{"formula": "a-Fe–Zr–B (75 at.% Fe, 5 at.% Zr and 20 at.% B)", "xc": "DFT-r2SCAN", "remark": "a learned potential made the glass", "density [g/cm^3]": 7.29}
{"formula": "melt-quenched amorphous Ge–Te–Se (25 at.% Ge, 40 at.% Te and 35 at.% Se)", "xc": "r2SCAN+rVV10", "remark": "a learned potential made the glass; its conductivities tend to be high", "amorphous limit of thermal conductivity (Cahill–Pohl) at 300 K [W/m·K]": 0.24, "high-temperature limit of the Cahill-Pohl minimum thermal conductivity [W/m·K]": 0.24, "longitudinal acoustic velocity [km/s]": 2.14, "transverse sound velocity [km/s]": 1.18}
{"formula": "melt-quenched amorphous AlSiNaOx (Al:Si:Na = 73:15:12)", "xc": "DFT-r2SCAN", "remark": "a learned potential made the glass", "DC dielectric constant": 8.061}
{"formula": "melt-quenched amorphous LaO (atomic ratio La:O = 40:60)", "case": "Mg_La center", "xc": "DFT-HSE06", "remark": "this method failed its lab check; a learned potential made the glass", "CTL standard deviation across sites, (0/-1), relative to E_VBM [eV]": 0.19}